| Compound | Space group | Case | Functional | Remark | Result |
|---|---|---|---|---|---|
| Ba2CaTaO6 | C2/m, No. 12 | (010)-oriented surface, 5.9 Å thick film | HSE | - | electron work function 5.8 eV |
| MgCd2SeTe2 | P3m1, No. 156 | Sb-for-Te substitution (SbTe) (site 4 of 4), substitution level 1/12 | HSE12 | - | computed energy separation between the highest filled and lowest empty states 0.000 eV |
| LaPt2Ga | P63/mmc, No. 194 | - | PET-OMAD-S (machine-learned potential) | - | G_H 26.02 GPa; Hill-averaged Young's modulus 71.96 GPa; elastic stiffness constant C11 161.2 GPa; elastic stiffness constant C12 101.8 GPa; elastic stiffness constant C13 72.93 GPa; elastic stiffness constant C33 124.5 GPa |
| LaCu2InO4 | P-3m1, No. 164 | - | GGA-PBEsol | - | wavenumber of the lowest-lying optical phonon at the Brillouin zone centre (negative if imaginary) 29.53 cm-1 |
| Zr5Sn3Si | P63/mcm, No. 193 | - | rMS-RPBEl | - | mean density of states in a window of roughly ±0.4 eV centred on E_F 0.580 states/eV per atom |
| V10Mo | C2/m, No. 12 | (001)-oriented surface, 11.2 Å thick film | r²SCAN | - | mean density of states in a window of roughly ±0.2 eV centred on E_F 1.431 states/eV per atom |
| CePdSb2 | P4/nmm, No. 129 | neutral vacancy on the Pd sublattice (VPd), 32 atoms per supercell, pure elements as reference | r2SCAN-L | doubtful: it includes the strain energy of another functional's geometry | E_f 0.8 eV |
| Ga3Bi | P63/mmc | (0001) surface, 6.9 Å film | DFT-LDA | doubtful: it includes the strain energy of another functional's geometry | specific surface energy 0.6 J m⁻² |
| Ge9C | R3m | (11-20) surface, 7.8 Å film | r²SCAN | - | specific surface energy 0.9 J m⁻² |
| yttrium scandate (YScO3) | R-3, No. 148 | (10-11)-oriented surface, 4.5 Å thick film | r²SCAN | - | computed smallest valence-to-conduction band gap at the same k-point 3.390 eV |
| NbWMo2 | P4/mmm, No. 123 | neutral Mo antisite on the W site (MoW), 32 atoms per supercell | r²SCAN | - | mean density of states in a window of roughly ±0.4 eV centred on E_F 0.476 states/eV per atom |
| ScRh3 | Pm-3m, No. 221 | (311)-oriented surface, 3.5 Å thick film | r²SCAN | - | specific surface energy 2.4 J m⁻² |
| Sr5InGa5 | P-6m2 | - | HSE | - | mean density of states in a window of roughly ±0.4 eV centred on E_F 0.470 states/eV per atom |
| Sc6Cu2O | P21/c, No. 14 | Fe-for-Cu substitution (FeCu), substitution level 1/8 | HSE | - | computed energy separation between the highest filled and lowest empty states 0.000 eV |
| Ag8Sb | I4/mmm, No. 139 | (100)-oriented surface, 8.7 Å thick film | optPBE-vdW | - | mean density of states in a window of roughly ±0.2 eV centred on E_F 0.272 states/eV per atom |
| U3Cu4Ge4 | C2/m | Pb substituting for Ge (6-fold site), 1 in 12 | optB88-vdW | - | mean density of states in a window of roughly ±0.4 eV centred on E_F 1.515 states/eV per atom; spin polarization P close to the Fermi level 75.08 %; total spin moment m_s of the cell 21.84 Bohr magnetons; highest spin magnetic moment among all atomic sites 2.249 Bohr magnetons |